Simulation summary

Compound  Space group  System  Theory  Remark  Result
wurtzite gallium(III) nitride  -  B atom occupying a Ga lattice site adjacent to the N self-interstitial, charge -1, Cs symmetry, local vibrational mode: the 3rd highest of 10, shared by the defect's N and B  DFT (r2SCAN)  -  isotope shift of the harmonic wavenumber (¹⁰B in place of ¹¹B at the defect's B) 12.4 cm-1; isotope shift of the harmonic wavenumber (¹⁵N in place of ¹⁴N at the defect's N) -6.0 cm-1
3C-silicon carbide  F4̄3m  B atom occupying a Si lattice site adjacent to a B atom occupying a Si lattice site, 3C polytype, charge -1, Cs symmetry, local vibrational mode: the 3rd highest of 4, mostly of atoms other than the defect's B and B, in a phonon gap  DFT (r2SCAN)  its lab check passed, but had no case like this  isotope shift of the harmonic wavenumber (¹⁰B in place of ¹¹B at both of the defect's B) 2.5 cm-1
hexagonal La2O3  P-3m1  Si on La's site next to Zr on La's site, charge +2, C1 but nearly Cs symmetry, local vibrational mode: the 4th highest of 4 found about its light atoms  DFT (r2SCAN)  its lab check passed, but had no case like this  isotope shift of the harmonic wavenumber (³⁰Si in place of ²⁸Si at the defect's Si) -6.3 cm-1
zinc-blende gallium(III) arsenide  -  Si atom occupying a Ga lattice site adjacent to a Zn atom occupying a Ga lattice site, charge 0, Cs symmetry, local vibrational mode: the highest of 3  DFT (r2SCAN)  -  isotope shift of the harmonic wavenumber (³⁰Si in place of ²⁸Si at the defect's Si) -10.6 cm-1